First-principles data

DFT-r2SCAN predicts that Zr$_{3}$IrN (Cmcm, #63) has an energy given off on taking up solid Mg of 0.00 eV per Mg atom and a mass that the first step takes up as Mg of 0.0 %.